Formula, Space group, Theory, Result, measured
Ca2Sn3Si3O11, P-6, r2SCAN+rVV10, density 4.14 g/cm³; cohesive energy 5.86 eV/atom, -
cubic HfO3Ra, #221, r²SCAN, density 10.01 g/cm³; energy above competing phases -55 meV/atom; cohesive energy 6.84 eV/atom, -
rhombohedral NiO3Zn, #148, r2SCAN+U, density 6.10 g/cm³; energy above competing phases 81 meV/atom, -
trigonal HfMo2O8, #164, optB86b-vdW, density 4.70 g/cm³; energy above competing phases 17 meV/atom, -
RbO2, I4/mmm, r2SCAN+rVV10, density 3.37 g/cm³; energy above competing phases 18 meV/atom; cohesive energy 3.15 eV/atom; states at Fermi level 0.44 per eV per atom, "RbO2 (tetragonal, I4/mmm): density 3 g/cm³ (298 K)"
Ni8BeGe3, Pm, r²SCAN, density 8.77 g/cm³; energy above competing phases 23 meV/atom; cohesive energy 4.64 eV/atom; states at Fermi level 0.33 per eV per atom, -
Ca2Al2O5, Ima2, r²SCAN, density 3.50 g/cm³; energy above competing phases -2 meV/atom; cohesive energy 6.15 eV/atom, density 3.481 g/cm³ (X-ray density)
monoclinic S8SrTiTl5V, #3, r2SCAN+rVV10, density 5.76 g/cm³; energy above competing phases 32 meV/atom; cohesive energy 4.03 eV/atom, -
cubic CaGa2O4, #227, r²SCAN, density 4.92 g/cm³; energy above competing phases 85 meV/atom; cohesive energy 5.07 eV/atom, -
monoclinic GeHfO6Ti, #14, r²SCAN, density 7.18 g/cm³; energy above competing phases 34 meV/atom; cohesive energy 6.51 eV/atom, -
trigonal As2Be2Ca, #164, r²SCAN, density 3.92 g/cm³; energy above competing phases -105 meV/atom; cohesive energy 3.84 eV/atom, -
monoclinic Li2O8PbSrV2, #7, r²SCAN, density 4.53 g/cm³; cohesive energy 5.41 eV/atom, -